First-principles data

Ag₂Te₃Mo₃O₁₆ (space group C2, No. 5), neutral point defect Agᵢ, supercell size: 24 atoms, reference: pure elements / r2SCAN / ΔEf 1.96 eV
Cd2Zn3STe4 (space group Cm), neutral H interstitial, 40-atom cell, from the pure elements / PBEsol / ΔEf 0.80 eV
PdPS (space group P213), neutral P interstitial, 24-atom cell, from the pure elements / SevenNet-l3i5 (machine-learned potential) / ΔEf 1.66 eV
ScAgTe₂ (space group P2/m, No. 10), neutral point defect Ag_Te (site 2 of 2), supercell size: 32 atoms, reference: pure elements / PBEsol / ΔEf 2.10 eV
ordered AlP₀.₂₅Sb₀.₇₅ (space group R3m, No. 160), neutral point defect Va_Al (site 1 of 4), supercell size: 32 atoms, reference: pure elements / PET-OMat-S (machine-learned potential) / ΔEf 2.22 eV
Zr₈N₂O (space group C2/m, No. 12), neutral point defect Va_N, supercell size: 33 atoms, reference: pure elements / PET-MAD-S 1.6 (machine-learned potential) / ΔEf 4.44 eV
NaAuPbTe₂ (space group P-1, No. 2), neutral point defect Va_Te, supercell size: 30 atoms, reference: pure elements / PET-OMAD-S (machine-learned potential) / ΔEf 1.53 eV
Na₂MnSnSe₄ (space group I-4, No. 82), neutral point defect Va_Sn, supercell size: 32 atoms, reference: pure elements / LDA (remark: doubtful: it includes the strain energy of another functional's geometry) / ΔEf 2.91 eV
Cd2SSe (space group R3m), neutral Cd vacancy (site 4 of 8), 48-atom cell, from the pure elements / PET-MAD-S 1.6 (machine-learned potential) / ΔEf 3.56 eV
YScRhPt (space group P4mm), neutral Sc vacancy, 32-atom cell, from the pure elements / HSE06 (remark: doubtful: it includes the strain energy of another functional's geometry) / ΔEf 3.45 eV
HfPt₆Ag (space group P4/mmm, No. 123), neutral point defect Va_Pt (next to 4 Ag and 8 Pt), supercell size: 32 atoms, reference: pure elements / PBEsol / ΔEf 1.70 eV
Pt₃Sn₂ (space group Cmcm, No. 63), neutral point defect Hᵢ, 30-atom supercell, Pt-rich conditions / HSE06 (remark: doubtful: it includes the strain energy of another functional's geometry) / ΔEf 0.63 eV
Sn4S3Se4Te (space group Pm), neutral Sn-on-S antisite (site 3 of 3), 24-atom cell, from the pure elements / rVV10 / ΔEf 0.76 eV
CaCu₂Bi₂O₄Se₂ (space group I4/mmm, No. 139), neutral point defect Bi_Cu, supercell size: 33 atoms, reference: pure elements / r2SCAN (remark: doubtful: it includes the strain energy of another functional's geometry) / ΔEf 1.28 eV
Ga5AlNP5 (space group Pm), neutral N-on-P antisite (site 2 of 5), 24-atom cell, from the pure elements / PBEsol+D3 (remark: doubtful: it includes the strain energy of another functional's geometry) / ΔEf 0.00 eV
Ti4Pt4GeSi3 (space group I-42m), neutral Pt-on-Ti antisite (site 2 of 2), 24-atom cell, from the pure elements / PBEsol (remark: doubtful: it includes the strain energy of another functional's geometry) / ΔEf 4.21 eV
ordered Ga₀.₃₇₅Al₀.₆₂₅As (space group Cm, No. 8), neutral point defect Va_As (site 6 of 6), supercell size: 32 atoms, reference: pure elements / r2SCAN / ΔEf 4.34 eV
CdZn₄SSe₄ (space group I-4m2, No. 119), neutral point defect Sᵢ, supercell size: 30 atoms, reference: pure elements / r2SCAN / ΔEf 1.46 eV
La₄SbAs₂Te (space group P2/m, No. 10), neutral point defect Va_Sb, supercell size: 32 atoms, reference: pure elements / PET-OMat-S (machine-learned potential) / ΔEf 2.94 eV
MgZrRhNi (space group F-43m, No. 216), neutral point defect Zr_Mg, supercell size: 32 atoms, reference: pure elements / PET-OMat-S (machine-learned potential) / ΔEf -0.24 eV
Ni3AgIn2 (space group P-6m2), neutral Ni vacancy, 36-atom cell, from the pure elements / PET-OMat-S (machine-learned potential) / ΔEf 0.91 eV
In₇P₆Sb (space group R3m, No. 160), neutral point defect Va_P (site 2 of 6), supercell size: 42 atoms, reference: pure elements / PBEsol / ΔEf 2.51 eV
CaPtCuGa₂ (space group I-4m2, No. 119), neutral point defect Ga_Cu, supercell size: 25 atoms, reference: pure elements / PET-OMAD-S (machine-learned potential) / ΔEf -0.25 eV
Sn3Ge3Si8 (space group R3m), neutral Ge vacancy (site 2 of 3), 42-atom cell, from the pure elements / PET-OMat-S (machine-learned potential) (remark: doubtful: a label or description may not fit the structure that was computed) / ΔEf 1.31 eV
Hf₄ZnAlN₂ (space group P-6m2, No. 187), neutral point defect Va_Al, supercell size: 32 atoms, reference: pure elements / r2SCAN / ΔEf 3.38 eV
Cr5MnSi2 (space group P-4m2), neutral Si-on-Cr antisite (site 2 of 2), 32-atom cell, from the pure elements / HSE06 (remark: doubtful: it includes the strain energy of another functional's geometry) / ΔEf -0.23 eV
Hf₆PdGa₂ (space group P-62m, No. 189), neutral point defect Arᵢ, supercell size: 27 atoms, reference: pure elements / r2SCAN / ΔEf 6.67 eV
In4ClI3 (space group Cmmm), neutral I-on-Cl antisite, 32-atom cell, from the pure elements / HSE06 (remark: doubtful: it includes the strain energy of another functional's geometry) / ΔEf 0.46 eV
Ru₇IrSi₈ (space group Fmmm, No. 69), neutral point defect Va_Si (next to 2 Ir and 6 Ru), supercell size: 32 atoms, reference: pure elements / HSE06 (remark: doubtful: it includes the strain energy of another functional's geometry) / ΔEf -0.02 eV
Nb₂CuCS₂ (space group P3m1, No. 156), neutral point defect Cu_S (6-fold site), supercell size: 24 atoms, reference: pure elements / HSE06 (remark: doubtful: it includes the strain energy of another functional's geometry) / ΔEf 3.03 eV
Rb₂CdZn₂O₄ (space group C2/m, No. 12), neutral point defect Hᵢ, supercell size: 36 atoms, reference: pure elements / r2SCAN / ΔEf 0.92 eV
InGa3Al4N8 (space group P1), neutral In interstitial, 32-atom cell, from the pure elements / SCAN+rVV10 (remark: doubtful: it includes the strain energy of another functional's geometry) / ΔEf 9.57 eV